{"formula": "tetragonal InTe", "sg": "I4/mcm", "xc": "DFT-r2SCAN", "ρ [g/cc]": 6.04, "formation energy with respect to competing phases [meV atom⁻¹]": 93, "cohesive energy E_c [eV/atom]": 2.72, "measured": "density = 6.29 g/cm³ (298 K)"}
{"formula": "Mn4VN5 (manganese vanadium nitride)", "sg": "I4/m, tetragonal", "xc": "DFT-r2SCAN", "ρ [g/cc]": 6.16, "formation energy with respect to competing phases [meV atom⁻¹]": 43, "cohesive energy E_c [eV/atom]": 4.85, "Fermi-level density of states [per eV per atom]": 0.34}
{"formula": "intermetallic TaW3Bi", "sg": "P4/nmm, tetragonal", "xc": "r²SCAN+rVV10", "ρ [g/cc]": 16.25, "formation energy with respect to competing phases [meV atom⁻¹]": 157, "cohesive energy E_c [eV/atom]": 7.14, "Fermi-level density of states [per eV per atom]": 0.43}
{"formula": "Ag31Pb2Cu16O64P15", "sg": "P1, triclinic", "xc": "DFT-r2SCAN", "ρ [g/cc]": 6.27, "formation energy with respect to competing phases [meV atom⁻¹]": 97, "cohesive energy E_c [eV/atom]": 4.25}
{"formula": "SnGa6Zn3Ge2As3P9", "sg": "Cm, monoclinic", "xc": "DFT-PBEsol", "ρ [g/cc]": 4.57, "formation energy with respect to competing phases [meV atom⁻¹]": 15}
{"formula": "Sb14Te3", "sg": "P-3m1, trigonal", "xc": "r²SCAN+D4", "ρ [g/cc]": 5.85, "formation energy with respect to competing phases [meV atom⁻¹]": 45, "Fermi-level density of states [per eV per atom]": 0.12}
{"formula": "Ag2Au3Sc5O10", "sg": "C2/m", "xc": "DFT-r2SCAN", "ρ [g/cc]": 7.17, "formation energy with respect to competing phases [meV atom⁻¹]": 8, "cohesive energy E_c [eV/atom]": 5.70}
{"formula": "RbTa2SbO8", "sg": "P2/c", "xc": "r²SCAN+rVV10", "ρ [g/cc]": 6.87, "formation energy with respect to competing phases [meV atom⁻¹]": 82, "cohesive energy E_c [eV/atom]": 6.12}
{"formula": "Th3IrIn5", "sg": "P-62m", "xc": "DFT-r2SCAN", "ρ [g/cc]": 10.52, "formation energy with respect to competing phases [meV atom⁻¹]": 36, "cohesive energy E_c [eV/atom]": 4.68, "Fermi-level density of states [per eV per atom]": 0.43}
{"formula": "Tl2MoO6", "sg": "C2/c", "xc": "DFT-r2SCAN", "ρ [g/cc]": 8.39, "formation energy with respect to competing phases [meV atom⁻¹]": 9, "cohesive energy E_c [eV/atom]": 4.33}
{"formula": "ScYSiS", "sg": "Cmcm, orthorhombic", "xc": "DFT-r2SCAN", "ρ [g/cc]": 4.10, "formation energy with respect to competing phases [meV atom⁻¹]": -3, "cohesive energy E_c [eV/atom]": 5.54, "Fermi-level density of states [per eV per atom]": 0.43}
{"formula": "Co8Mo6WTiSi8", "sg": "Pm, monoclinic", "xc": "DFT-r2SCAN", "ρ [g/cc]": 8.65, "formation energy with respect to competing phases [meV atom⁻¹]": 9, "cohesive energy E_c [eV/atom]": 5.52, "Fermi-level density of states [per eV per atom]": 0.59}
{"formula": "SiAs2Te4", "sg": "P4_2/m, tetragonal", "xc": "r²SCAN+rVV10", "ρ [g/cc]": 4.77, "cohesive energy E_c [eV/atom]": 3.00}
{"formula": "normal spinel magnesium indium sulfide", "xc": "r²SCAN+rVV10", "ρ [g/cc]": 4.07, "formation energy with respect to competing phases [meV atom⁻¹]": -10, "cohesive energy E_c [eV/atom]": 3.83, "measured": "density = 4.132 g/cm³ (spinel, X-ray density)"}
{"formula": "Ni2Cu12SiTe12", "sg": "P1, triclinic", "xc": "DFT-PBEsol", "ρ [g/cc]": 7.09, "formation energy with respect to competing phases [meV atom⁻¹]": 125, "Fermi-level density of states [per eV per atom]": 0.53}
{"formula": "FeGa7(BAs4O16)(AsO4)5", "sg": "P1", "xc": "r²SCAN+U", "ρ [g/cc]": 4.13, "formation energy with respect to competing phases [meV atom⁻¹]": 13}
{"formula": "Sr4CuFeGe2O12", "sg": "P4/mmm", "xc": "DFT-r2SCAN", "ρ [g/cc]": 6.04, "formation energy with respect to competing phases [meV atom⁻¹]": 80, "cohesive energy E_c [eV/atom]": 5.05}
{"formula": "intermetallic V5TcNi2", "sg": "P-4m2, tetragonal", "xc": "DFT-r2SCAN", "ρ [g/cc]": 7.75, "formation energy with respect to competing phases [meV atom⁻¹]": 59, "cohesive energy E_c [eV/atom]": 5.07, "Fermi-level density of states [per eV per atom]": 1.03}
{"formula": "Ca2Ta2C3 (calcium tantalum carbide)", "sg": "C2/m, monoclinic", "xc": "DFT-r2SCAN", "ρ [g/cc]": 7.44, "cohesive energy E_c [eV/atom]": 6.44, "Fermi-level density of states [per eV per atom]": 0.338}
{"formula": "LuNi4As2 (lutetium nickel arsenide)", "sg": "P4_2/mnm, tetragonal", "xc": "DFT-r2SCAN", "ρ [g/cc]": 9.81, "formation energy with respect to competing phases [meV atom⁻¹]": -6, "cohesive energy E_c [eV/atom]": 4.72, "Fermi-level density of states [per eV per atom]": 0.64}
{"formula": "Sc3CrO6 (scandium chromium oxide)", "sg": "R-3, rhombohedral", "xc": "DFT-r2SCAN", "ρ [g/cc]": 4.14, "formation energy with respect to competing phases [meV atom⁻¹]": -6, "cohesive energy E_c [eV/atom]": 6.77}
{"formula": "intermetallic YCoNi4", "sg": "Cmmm, orthorhombic", "xc": "DFT-r2SCAN", "ρ [g/cc]": 7.88, "formation energy with respect to competing phases [meV atom⁻¹]": 18, "cohesive energy E_c [eV/atom]": 4.82, "Fermi-level density of states [per eV per atom]": 0.72}
{"formula": "V2Si4O13", "sg": "P1, triclinic", "xc": "DFT-r2SCAN", "ρ [g/cc]": 2.31, "formation energy with respect to competing phases [meV atom⁻¹]": 32, "cohesive energy E_c [eV/atom]": 6.21}
{"formula": "Mg4PtF12 (magnesium platinum fluoride)", "sg": "P2_12_12, orthorhombic", "xc": "DFT-r2SCAN", "ρ [g/cc]": 4.27, "formation energy with respect to competing phases [meV atom⁻¹]": 71, "cohesive energy E_c [eV/atom]": 4.46}